According to r2SCAN, Au₃Ag₃Sn₂ (space group No. 38) (remark: doubtful) has a D(E) averaged from about 0.2 eV below to about 0.2 eV above EF of 0.280 states/eV per atom.
At the PBEsol level, ScAu₂ (space group No. 139) shows a D(E) averaged from about 0.2 eV below to about 0.2 eV above EF of 0.354 states/eV per atom and a mean Fermi speed of 5.751 10⁵ m/s.
According to PBE, ZrReS₃Te (space group No. 156) ((0001) in-plane biaxial strain of +2.4%) has a D(E) averaged from about 0.2 eV below to about 0.2 eV above EF of 0.689 states/eV per atom.
According to PW91, HfTiGe2 (space group Cmmm) (+1.5% biaxial strain in the (100) plane) has a D(E) averaged from about 0.2 eV below to about 0.2 eV above EF of 0.459 states/eV per atom.
At the PBEsol level, HfWSi (space group No. 156) shows a D(E) averaged from about 0.2 eV below to about 0.2 eV above EF of 0.478 states/eV per atom, a mean Fermi speed of 3.515 10⁵ m/s, an arithmetic mean of the Voigt and Reuss shear moduli of 37.47 GPa, a Young's modulus (Voigt–Reuss–Hill average) of 104.6 GPa, an elastic modulus C11 of 214.6 GPa and an elastic modulus C12 of 118.6 GPa.
According to optB88-vdW, NbSbCl (space group P3m1) has a D(E) averaged from about 0.2 eV below to about 0.2 eV above EF of 0.575 states/eV per atom and a mean Fermi speed of 4.017 10⁵ m/s.
At the rev-vdW-DF2 level, NbSSe (space group No. 160) (with the lattice vectors of ReSSe) shows a D(E) averaged from about 0.2 eV below to about 0.2 eV above EF of 1.065 states/eV per atom and a mean Fermi speed of 1.921 10⁵ m/s.
At the PBE level, TaCu (space group No. 166) shows a D(E) averaged from about 0.2 eV below to about 0.2 eV above EF of 0.763 states/eV per atom and a mean Fermi speed of 5.227 10⁵ m/s.
According to r2SCAN, NaPt₂ (space group No. 227) (with the lattice vectors of NaAg₂) (remark: doubtful) has a D(E) averaged from about 0.2 eV below to about 0.2 eV above EF of 0.469 states/eV per atom.
At the AM05 level, ScTaIn₂As₂ (space group No. 22) shows a D(E) averaged from about 0.2 eV below to about 0.2 eV above EF of 0.467 states/eV per atom.
According to r²SCAN+rVV10, Al2PdAu (space group Fm-3m) (on the lattice of Li2PdAu) has a D(E) averaged from about 0.2 eV below to about 0.2 eV above EF of 0.185 states/eV per atom, an arithmetic mean of the Voigt and Reuss shear moduli of 67.12 GPa, a Young's modulus (Voigt–Reuss–Hill average) of 185.7 GPa, an elastic modulus C11 of 301.7 GPa, an elastic modulus C12 of 247.7 GPa and an elastic modulus C44 of 121.4 GPa.
At the PBE level, ordered Ge₀.₁₂₅Si₀.₈₇₅ (space group No. 146) shows a D(E) averaged from about 0.2 eV below to about 0.2 eV above EF of 0.110 states/eV per atom.
At the PBE level, hexagonal close-packed rhodium (under uniaxial strain of +0.5% in the [0001] direction) shows a D(E) averaged from about 0.2 eV below to about 0.2 eV above EF of 1.750 states/eV per atom, an E(ε) − E(0) of 0.396 meV atom⁻¹ and an axial stress under uniaxial loading (tensile positive) of 1.456 GPa.
According to PBE+D3(BJ), hafnium ditelluride (HfTe₂) (space group No. 164) has a D(E) averaged from about 0.2 eV below to about 0.2 eV above EF of 0.298 states/eV per atom and a mean Fermi speed of 5.129 10⁵ m/s.
According to r2SCAN, FeCo₂Ni (space group No. 123) (with the lattice vectors of FePt₂Ni) has a D(E) averaged from about 0.2 eV below to about 0.2 eV above EF of 0.821 states/eV per atom, a spin polarization near the Fermi level of -71.08 % and a maximum spin magnetic moment on a single atom of 3.229 Bohr magnetons.
According to PBE, B1 lanthanum monosulfide has a D(E) averaged from about 0.2 eV below to about 0.2 eV above EF of 0.555 states/eV per atom and a mean Fermi speed of 7.118 10⁵ m/s.
At the WC level, Ti4NbN5 (space group R-3m) (+0.8% uniaxial strain along [0001]) shows a D(E) averaged from about 0.2 eV below to about 0.2 eV above EF of 0.422 states/eV per atom.
At the PW91 level, cubic lanthanum cobaltite (pressure: 6 GPa) shows a D(E) averaged from about 0.2 eV below to about 0.2 eV above EF of 0.731 states/eV per atom, a spin polarization near the Fermi level of -75.38 % and a maximum spin magnetic moment on a single atom of 1.133 Bohr magnetons.
At the PBE level, TiRu₂In (space group No. 123) shows a D(E) averaged from about 0.2 eV below to about 0.2 eV above EF of 0.716 states/eV per atom and a mean Fermi speed of 3.099 10⁵ m/s.
At the PBE+D3 level, Li2Ca4AgCd (space group R-3m) shows a D(E) averaged from about 0.2 eV below to about 0.2 eV above EF of 0.921 states/eV per atom.
At the PBE+rVV10L level, Ta₂W₃CN₄ (space group No. 8) shows a D(E) averaged from about 0.2 eV below to about 0.2 eV above EF of 0.349 states/eV per atom.
According to WC, TaNbRu6 (space group P4/mmm) (+1.5% biaxial strain in the (100) plane) has a D(E) averaged from about 0.2 eV below to about 0.2 eV above EF of 1.163 states/eV per atom.
According to PBEsol, Mo₄Re (space group No. 12) ((001) biaxial strain, ε∥ = +1%, ε⊥ = 0) has a D(E) averaged from about 0.2 eV below to about 0.2 eV above EF of 0.839 states/eV per atom and an average in-plane stress (tensile positive) of 6.414 GPa.
At the PBEsol level, Pb₂TiRuO₆ (space group No. 87) (under uniaxial strain of +0.8% in the [001] direction) shows a D(E) averaged from about 0.2 eV below to about 0.2 eV above EF of 0.311 states/eV per atom, a spin polarization near the Fermi level of -54.52 %, a maximum spin magnetic moment on a single atom of 1.314 Bohr magnetons, an E(ε) − E(0) of 0.419 meV atom⁻¹ and an axial stress under uniaxial loading (tensile positive) of 1.685 GPa.